At the r2SCAN+rVV10 level, C24H27N3O8SZn [P1] shows an electron effective mass of 9.10 m0.